{"compound": "ruthenium", "space_group": "P63/mmc", "system": "cleavage through a sheet of Al on Ru sites in the (0001) plane, Al areal density 7.9 nm⁻², i.e. 1 per 2 in-plane primitive cells, uncharged cell, interlayer spacing 2.13 Å at the cut", "method": "r2SCAN meta-GGA", "remark": "r2SCAN probably overstates the clean faces' magnetism", "cohesive stress at a rigid separation of 0.25 Å [GPa]": 27.1, "cohesive stress at a rigid separation of 0.45 Å [GPa]": 33.2, "cohesive stress at a rigid separation of 0.54 Å [GPa]": 33.7, "cohesive stress at a rigid separation of 0.65 Å [GPa]": 33.1, "cohesive stress at a rigid separation of 0.9 Å [GPa]": 28.2, "cohesive stress at a rigid separation of 1.4 Å [GPa]": 16.6}
{"compound": "copper", "space_group": "Fm-3m", "system": "cleavage through a sheet of Hf on Cu sites in the (100) plane, Hf areal density 3.92 nm⁻², i.e. 1 per 4 in-plane primitive cells, uncharged cell, interlayer spacing 1.79 Å at the cut", "method": "r2SCAN meta-GGA", "cohesive stress at a rigid separation of 2.2 Å [GPa]": 5.16}
{"compound": "AuSn", "space_group": "P63/mmc", "system": "cleavage on the (10-10) plane, NiAs-type structure, cut between atomic planes 1.26 Å apart, with Sn outermost on both sides", "method": "r2SCAN meta-GGA", "cohesive stress at a rigid separation of 1.4 Å [GPa]": 4.37, "cohesive stress at a rigid separation of 1.9 Å [GPa]": 2.59, "cohesive stress at a rigid separation of 2.6 Å [GPa]": 1.16, "cohesive stress at a rigid separation of 3.6 Å [GPa]": 0.42}
{"compound": "gallium oxide", "space_group": "C2/m", "system": "cleavage on the (111) plane, beta gallium oxide type, a longest, b shortest, beta = 104 deg, two oxygen-terminated faces formed by separating atomic layers originally 1.16 Å apart", "method": "r2SCAN meta-GGA", "cohesive stress at a rigid separation of 0.15 Å [GPa]": 22.7, "cohesive stress at a rigid separation of 0.3 Å [GPa]": 32.0, "cohesive stress at a rigid separation of 0.45 Å [GPa]": 33.6, "cohesive stress at a rigid separation of 0.6 Å [GPa]": 31.5, "cohesive stress at a rigid separation of 0.8 Å [GPa]": 26.4, "cohesive stress at a rigid separation of 1.05 Å [GPa]": 19.8}